Calculated properties

## Li5Zn4 (P-3m1)
DFT (PBEsol) results
remark: without LO-TO splitting
highest optical phonon frequency at Γ: 408 cm-1

## Zr2Ti3VO2 (Imm2), uniaxial strain ε = -1.2% along [010]
DFT (PBEsol) results
remark: without LO-TO splitting
highest optical phonon frequency at Γ: 549 cm-1